{"compound": "Mn4CoNi3Al4Si4", "space_group": "P-43m", "method": "PBE", "calculated bandgap energy [eV]": 0.00}